Computed values

LDA run on Na2MgSbH (P4/mmm) finished: formation energy = -0.41 eV/atom
HSE06 run on Al2Ga2SnSb2Te (C2) finished: formation energy = -0.23 eV/atom
MACE-MPA-0 (machine-learned potential) run on CsRb2Ir3S6 (Cm) (remark: without LO-TO splitting) finished: highest zone-center phonon = 342 cm-1
GGA-PBEsol run on Sc2TiSe4 (Cmmm), on the lattice of Sc2HfSe4 finished: mean distance to the nearest neighbour = 2.640 Å, mean distance from the Ti site to its 6 nearest neighbours = 2.636 Å
r²SCAN run on Ru3PtAl4 (Pmmm), on the lattice of Ru3NiAl4 finished: resistivity at 300 K = 8.3 μΩ cm
PBEsol+SOC run on Ni4SnSiO8 (F-43m), at 8 GPa finished: magnetic moment = 0.57 μB/atom
LDA run on Mg5Se2Te3 (R3m) finished: volume = 29.8 Å³/atom
GGA-PBEsol run on Fr2KIBr2 (C2/m) finished: shear modulus (Hill average) = 5.34 GPa, Young's modulus (Hill average) = 13.87 GPa, highest zone-centre vibration of the computed cell = 124.2 cm⁻¹, energy of mixing from Fr2KI3 and Fr2KBr3 in the P-3m1 structure = 5.436 meV/atom, Poisson's ratio (Hill average) = 0.299, longitudinal speed of sound in a polycrystal = 2.026 km/s
HSE06 run on In4AsSb3 (P3m1) (remark: doubtful: it includes the strain energy of another functional's geometry) finished: formation energy = -0.23 eV/atom
TPSS run on Ba2Zn3Ag (R-3m) finished: density of states within about 0.2 eV of the Fermi level = 0.880 states/eV per atom
OFR2 run on ZrClBr2 (Ama2) (remark: doubtful: it includes the strain energy of another functional's geometry) finished: formation energy = -1.76 eV/atom
PBEsol0 run on In2GaP3 (I-4m2) finished: theoretical smallest direct gap = 2.150 eV
LDA run on Li3SbSe2S2 (Fmm2) (remark: doubtful) finished: hole mass (harmonic mean over directions) = 0.631 m_e
r²SCAN run on CuIn3As2Se2 (P-4m2) finished: volume = 26.6 Å³/atom
r²SCAN+D3(BJ) run on In3GaSe3S (R3m), at 2 gigapascals finished: lowest optical phonon at the zone centre (negative if imaginary) = 25.10 cm⁻¹
r²SCAN run on RbLiZnF6 (P312) finished: lattice constant a = 5.127 Å, lattice constant c = 6.094 Å, density = 3.253 g/cm³, mean distance to the nearest neighbour = 1.995 Å, shortest distance from Zn to its first shell of neighbours = 1.885 Å, longest distance from Zn to its first shell of neighbours = 1.885 Å